Crystal  Space group  Case  Functional  Remark  Result  measured
CdO  Fm-3m  (001) surface, film thickness 4.7 Å  r2SCAN+D3(BJ)  -  electron affinity 4.6 eV  -
Pb₂SSe  R-3m  (11-20) surface, film thickness 10.8 Å  GGA-PBE  -  electron affinity 4.3 eV  -
B₂NP  P3m1  neutral phosphorus antisite on the boron site (PB) (4-fold site), relative to the pure elements, supercell of 36 atoms  MACE-MPA-0 (machine-learned potential)  -  formation energy 2.5 eV  -
chernovite-(Y) (YAsO₄)  -  (110) surface, film thickness 5.0 Å  HSE06@PBE  -  ionization energy 8.9 eV  -
Al2CoCu  P4/mmm  (110) surface, 4.0 Å film  GGA-PBE  doubtful: it includes the strain energy of another functional's geometry  surface energy 1.6 J/m2  -
NbP  P-6m2  (11-20) surface, film thickness 10.0 Å  GGA-PBEsol  -  density of states within about 0.2 eV of the Fermi level 0.561 states/eV per atom  -
ZnO  F-43m  (110) surface, 11.3 Å film  GLLB-SC  -  calculated band gap 2.7 eV  bulk ZnO (zinc blende, F-43m): band gap 3.27 eV
Cs2Li2Br3Cl  P4mm  -  GGA-PBE  -  formation energy -1.8 eV/atom  -